According to DFT-r2SCAN, Pd migration by the vacancy mechanism in CoSi2 (Fm-3m) (starting from Pd on Si's site and a vacancy of Si, whose lowest pair has Pd moved to Co's site) (remark: a structure wasn't relaxed in its final electronic state) has a Bader charge of Pd (in the lowest state) of -0.78 e, a magnetic moment of Pd (in the lowest state) of 0 μB, a relaxation volume (in the lowest state) of -5.3 Å³, a shortest Pd-Si distance (in the lowest state) of 2.41 Å and a shortest Pd-Co distance (in the lowest state) of 2.57 Å.

At the DFT-r2SCAN level, Pd migration by the vacancy mechanism in Mo3Si (Pm-3n) (on Mo's site, paired with a vacancy of Mo) shows a Bader charge of Pd (in the lowest state) of -0.53 e, a magnetic moment of Pd (in the lowest state) of 0 μB, a relaxation volume (in the lowest state) of -6.3 Å³, a shortest Pd-Si distance (in the lowest state) of 2.54 Å and a shortest Pd-Mo distance (in the lowest state) of 2.75 Å.

At the DFT-r2SCAN level, Pd on V's site in V2N (P-31m) shows a Bader charge of Pd of -0.41 e, a magnetic moment of Pd of 0 μB, a relaxation volume of 4.0 Å³, a shortest Pd-N distance of 2.08 Å and a shortest Pd-V distance of 2.67 Å.

At the DFT-r2SCAN level, an Pd atom dissolved interstitially in amorphous Ni₅₀Ta₅₀ (initially placed in the largest voids and relaxed, averaged over sites) (remark: a learned potential made the glass) shows a Bader charge of Pd (at rest) of -1.00 e, a Bader volume of Pd (at rest) of 17.4 Å³, a magnetic moment of Pd (at rest) of 0 μB and a distance from Pd to its nearest atom (at rest) of 2.49 Å.